DFT results

[PBEsol ΔSCF on r²SCAN+rVV10 geometries] clean Ru(0001), C atom (bonded to 3 H and C; one of 2 alike) of intact adsorbed AlMe2(OiPr), adsorption density 0.99 nm⁻² (remark: not checked against measurements; at best metastable, as a reacted form is lower): core-level C 1s binding-energy shift (relative to C bonded to 3 H and C in gaseous AlMe2(OiPr), after adding the adsorbate-free surface's work function) = -0.48 eV
[RPBE ΔSCF on r²SCAN+rVV10 geometries] clean Ir(111), C atom (bonded to 3 H and N; one of 3 alike) of intact adsorbed NMe3, adsorption density 0.98 nm⁻² (remark: not checked against measurements): core-level C 1s binding-energy shift (relative to C bonded to 3 H and N in gaseous NMe3, after adding the adsorbate-free surface's work function) = -0.60 eV
[HSE06 ΔSCF on r²SCAN+rVV10 geometries] OH-terminated α-cristobalite SiO2(101) bearing 4.9 single Si–OH groups per square nanometer, C atom (in C4H12NOSi; bonded to 2 H, N and C; one of 2 alike) of the adsorbed product of the step O-SiH2(NEt2)* + N2O → O-SiH(NEt2)(OH)* + N2 (earlier: SiH2(NEt2)2 binds at O-H and loses NEt2 as HNEt2), adsorption density 0.61 nm⁻² (remark: not checked against measurements; the product may have lower forms): core-level C 1s binding-energy shift (relative to C bonded to 2 H, N and C in gaseous SiH2(NEt2)2) = -0.20 eV
[r²SCAN ΔSCF on r²SCAN+rVV10 geometries] bare CoSi2(111), ending in a Si-Co-Si trilayer, C atom (bonded to O and Co, and to Co of the surface) of intact adsorbed CoCp(CO)2, coverage 0.91 per nm² (remark: not checked against measurements; partly dissociated, with a bond stretched by over 18%): C 1s core-electron binding energy shift (ΔCEBE) relative to C bonded to O and Co in the free CpCo(CO)2 molecule, corrected by adding the adsorbate-free surface's work function = -1.78 eV, initial-state part of the C 1s shift (relative to C bonded to O and Co in gaseous CoCp(CO)2, after adding the adsorbate-free surface's work function) = 1.18 eV, final-state (screening) part of the C 1s shift (relative to C bonded to O and Co in gaseous CoCp(CO)2, after adding the adsorbate-free surface's work function) = -2.96 eV
[r²SCAN ΔSCF] 4H-silicon carbide, Nb dopant on a Si site (NbSi), 4H polytype, charge +1, on the Si site with 4 C at 1.88 to 1.89 Å, atom: C with 4 Si at 1.90 to 1.93 Å, 3.0 Å from the defect (remark: such values missed their lab check): C 1s core-level shift relative to the same site in the perfect crystal = 0.59 eV, C 1s core-level binding energy shift relative to the average over C sites in the perfect crystal = 0.61 eV, C 1s BE shift due to initial-state effects, relative to the same lattice site in the pristine bulk = 0.69 eV, ΔEB(C 1s) due to final-state effects (vs. the same site in the pristine host) = -0.10 eV
[PBEsol ΔSCF on r²SCAN+rVV10 geometries] bare (0001) surface of α-Al2O3, C atom (in C2H5; bonded to 2 H and C, and to Al of the surface) of reacted ZnEt2 (split into C2H5Zn (on O) and C2H5 (on Al)), adsorption density 0.73 nm⁻² (remark: not checked against measurements; other products may be lower): core-level C 1s binding-energy shift (relative to C bonded to 2 H, C and Zn in gaseous ZnEt2) = -1.72 eV
[RPBE ΔSCF on r²SCAN+rVV10 geometries] bare (110) face of RuAl, C atom (bonded to H, 2 C and Mg; one of 4 alike) of intact adsorbed MgCp2, adsorption density 1.00 nm⁻² (remark: not checked against measurements; partly dissociated, with a bond stretched by over 18%; at best metastable, as a reacted form is lower): core-level C 1s binding-energy shift (relative to C bonded to H, 2 C and Mg in gaseous MgCp2, after adding the adsorbate-free surface's work function) = -1.24 eV
[PBEsol ΔSCF on r²SCAN+rVV10 geometries] bare TiN(100), C atom (bonded to H and 2 C; one of 5 alike) of intact adsorbed PhSH, coverage 0.86 per nm² (remark: not checked against measurements): core-level C 1s binding-energy shift (relative to C bonded to H and 2 C in gaseous PhSH, 1.39 and 1.39 Å from its heavy neighbours, after adding the adsorbate-free surface's work function) = -2.49 eV
[HSE06 ΔSCF on r²SCAN+rVV10 geometries] hydroxylated m-HfO2(-111) with terminal and bridging OH coverages of 2.3 and 2.3 nm⁻², C atom (bonded to 2 O and C, and to O of the surface) of intact adsorbed CF3COOH, adsorption density 0.76 nm⁻² (remark: not checked against measurements; at best metastable, as a reacted form is lower; a bond of the surface opens): chemical shift ΔEb of the carbon 1s binding energy relative to carbon bonded to 2 oxygen atoms and to carbon in CF3COOH vapour = -1.94 eV
[PBEsol ΔSCF on r²SCAN+rVV10 geometries] Si3N4 (amorphous, 4.3 NH2 + 4.3 NH per nm²), C atom (bonded to 3 H and C) of intact adsorbed MeCHO, adsorption density 0.86 nm⁻² (remark: not checked against measurements; one small patch, and a learned potential made the glass; the surface is metastable, as it has a lower form; at best metastable, as a reacted form is lower): core-level C 1s binding-energy shift (relative to C bonded to 3 H and C in gaseous MeCHO) = -2.30 eV
[r²SCAN ΔSCF on r²SCAN+rVV10 geometries] clean W(110), C atom (bonded to 3 H and C; one of 2 alike) of intact adsorbed iPrOH, adsorption density 0.88 nm⁻² (remark: not checked against measurements; the hole is probably overscreened in this small cell): core-level C 1s binding-energy shift (relative to C bonded to 3 H and C in gaseous iPrOH, after adding the adsorbate-free surface's work function) = -0.44 eV, final-state (screening) part of the C 1s shift (relative to C bonded to 3 H and C in gaseous iPrOH, after adding the adsorbate-free surface's work function) = -1.86 eV
[RPBE ΔSCF on r²SCAN+rVV10 geometries] clean Mo(110), C atom (bonded to 2 H and 2 C; one of 2 alike) of intact adsorbed tricarbonyl(1,3-cyclohexadiene)ruthenium, adsorption density 0.89 nm⁻² (remark: not checked against measurements; a charge-transfer final state, so the main line may lie higher): core-level C 1s binding-energy shift (relative to C bonded to 2 H and 2 C in gaseous Ru(chd)(CO)3, after adding the adsorbate-free surface's work function) = -1.27 eV
[PBEsol ΔSCF on r²SCAN+rVV10 geometries] bare InP(110), C atom (bonded to H and 2 C) of intact adsorbed acetylacetone (enol), coverage 0.68 per nm² (remark: not checked against measurements; less sure, as electrons probably drifted into a level that the hole pulls down): C 1s binding energy shift relative to C bonded to H and 2 C in gas-phase acetylacetone = -0.32 eV
[HSE06 ΔSCF on r²SCAN geometries] diamond cubic Si (Fd-3m), Ga on Si's site next to interstitial C, charge -1, atom: C with 3 Si at 1.75 to 1.81 Å, part of the defect (remark: such values missed their lab check; one k-point can split like atoms by about 0.3 eV): C 1s core-level binding energy shift relative to substitutional C on the Si site in charge state 0 = -3.01 eV
[r²SCAN ΔSCF on r²SCAN+rVV10 geometries] amorphous InGaZnO4 with 6.9 OH per nm², C atom (bonded to 2 F, and to O and Ga of the surface) of intact adsorbed CF2, coverage 0.86 per nm² (remark: not checked against measurements; one small patch, and a learned potential made the glass; the surface is metastable, as it has a lower form; a bond of the surface opens): ΔBE(C 1s) vs. gas-phase CF2 (reference C bonded to 2 F) = -3.97 eV, C 1s initial-state shift vs. C bound to 2 F in CF2(g) = -0.74 eV, electronic relaxation part of the carbon 1s XPS shift, referenced to C attached to 2 F in CF2 vapour = -3.23 eV
[PBEsol ΔSCF on r²SCAN+rVV10 geometries] clean (001) face of TiSi2 in the C54 structure, C atom (bonded to 2 O and C, and to Si of the surface) of intact adsorbed acetic acid, adsorption density 0.64 nm⁻² (remark: not checked against measurements; the thin slab distorts; the surface is metastable, as it has a lower form): C 1s binding energy shift with respect to C bound to 2 O and another C in gaseous AcOH (adsorbate-free surface's work function added) = -4.01 eV